According to r²SCAN+D4, the (103) surface of SbTeI in Pnma has a surface energy γ of 0.22 J/m2. According to r2SCAN meta-GGA, TiPbBa2O6(2 1 0) in Pmc2_1 has a surface energy γ of 0.98 J/m2. According to r2SCAN meta-GGA, Rb4Cs14O7(12-33) in P-3 has a surface energy γ of 0.10 J/m2. At the r2SCAN meta-GGA level, GaLuCs2O4(3 0 1) in I-4 shows a surface energy γ of 0.77 J/m2. According to r2SCAN meta-GGA, Be2Hf3C4(0001) in R-3m has a surface energy γ of 1.98 J/m2. At the r2SCAN meta-GGA level, the (10-11) surface of Sr2MgTeO6 in R-3 shows a surface energy γ of 1.40 J/m2. At the r2SCAN meta-GGA level, Hf5Ge3C(10-10) in P6_3/mcm shows a surface energy γ of 1.81 J/m2. At the r2SCAN meta-GGA level, GaPtMg2(1 1 1) in F-43m (remark: perhaps lowered by a distortion) shows a surface energy γ of 0.77 J/m2. At the r2SCAN meta-GGA level, Hg3Cs2SiTe6(1 1 0) in C2/c shows a surface energy γ of 0.17 J/m2. At the r2SCAN meta-GGA level, TcNb9Hf2(1 1 6) in Pmma shows a surface energy γ of 2.22 J/m2. At the r2SCAN meta-GGA level, AgSe(1 1 1) in Pbca (remark: may be polar) shows a surface energy γ of 0.31 J/m2. At the DFT (PBEsol) level, BeZr2Si2As2(1 1 2) in P-4m2 shows a surface energy γ of 1.57 J/m2.